- MgCd3S3Se (R3m): PET-OMat-S (machine-learned potential) enthalpy of formation -0.82 eV atom⁻¹
- HgZnS2 (P-6m2): MACE-MPA-0 (machine-learned potential) enthalpy of formation -0.26 eV atom⁻¹
- WSiC2 (P63mc): PET-OMat-S (machine-learned potential) enthalpy of formation 0.28 eV atom⁻¹
- CuAl (Pm-3m): PBE (remark: doubtful: it includes the strain energy of another functional's geometry) enthalpy of formation -0.13 eV atom⁻¹ [lab value: CuAl (C2/m): formation enthalpy -9.8 kcal/mol (298 K)]
- ordered TlCl0.5I0.5 (Amm2): rVV10 enthalpy of formation -0.99 eV atom⁻¹
- K2CoPdF6 (P4/mmm): PBEsol enthalpy of formation -1.97 eV atom⁻¹
- CuZnNI (R3m): r2SCAN enthalpy of formation 0.38 eV atom⁻¹
- ZrWTaC3 (P3m1): PBEsol enthalpy of formation -0.52 eV atom⁻¹
- ordered BeSe0.75S1.25 (P1): r2SCAN enthalpy of formation -0.48 eV atom⁻¹
- WMoSe2Te2 (P-6m2): rev-vdW-DF2 enthalpy of formation -0.34 eV atom⁻¹
- SrHf3O6 (R32): MACE-MPA-0 (machine-learned potential) enthalpy of formation -3.13 eV atom⁻¹
- GaB3N2As2 (P3m1): LDA enthalpy of formation 0.34 eV atom⁻¹
- Pb2RuTaO6 (Pmm2): r²SCAN+rVV10 (remark: doubtful: it includes the strain energy of another functional's geometry) enthalpy of formation -1.90 eV atom⁻¹
- IrCo (R-3m): vdW-DF2 (remark: not the ground state; doubtful: it includes the strain energy of another functional's geometry) enthalpy of formation 0.11 eV atom⁻¹
- Sc3In2N5 (I4/mmm): r2SCAN enthalpy of formation -1.24 eV atom⁻¹
- RbLiNb2Se6 (R32): revPBE (remark: doubtful: it includes the strain energy of another functional's geometry) enthalpy of formation -0.74 eV atom⁻¹
- FePb2TaO6 (Fm-3m): PBE enthalpy of formation -1.71 eV atom⁻¹
- AuGaSSe (I212121): PBE enthalpy of formation -0.35 eV atom⁻¹
- LiCrOS (P3m1): PBEsol (remark: not the ground state) enthalpy of formation -1.33 eV atom⁻¹
- Sc4Ni7Ga6 (Im-3m): PBE enthalpy of formation -0.59 eV atom⁻¹
- CdSn3Te4 (Pm-3m): AM05 (remark: doubtful: it includes the strain energy of another functional's geometry) enthalpy of formation -0.26 eV atom⁻¹
- Tl3NSe3 (R3m): SevenNet-l3i5 (machine-learned potential) enthalpy of formation 0.02 eV atom⁻¹
- SbO2F (P42/mmc): PBEsol enthalpy of formation -1.44 eV atom⁻¹
- GeBiSbSe4 (Cm): PET-OMat-S (machine-learned potential) (remark: doubtful: it includes the strain energy of another functional's geometry) enthalpy of formation -0.27 eV atom⁻¹